DFT results

corundum-type gallia, P-on-O substitution, q = -1, w/o free-carrier scattering, directional avg.
functional: r2SCAN + T-matrix and Boltzmann transport
remark: this method missed its lab check on dopants that give free carriers; the defect's scattering is probably a little low
defect concentration at which κ$_{latt}$(300 K) is 10% below its defect-free value: 3.2e+19 per cm³
defect concentration at which κ$_{latt}$(300 K) is 50% below its defect-free value: 5.9e+20 per cm³

3C-carborundum in F$\bar{4}$3m, #216, Ge-on-C substitution, electrically neutral
functional: PBEsol (partly with r2SCAN force constants) + T-matrix and Boltzmann transport
remark: the same calculation in r2SCAN missed its lab check; may not be converged in the phonon mesh
defect concentration at which κ$_{latt}$(300 K) is 10% below its defect-free value: 2.1e+18 per cm³
defect concentration at which κ$_{latt}$(300 K) is 50% below its defect-free value: 5.6e+19 per cm³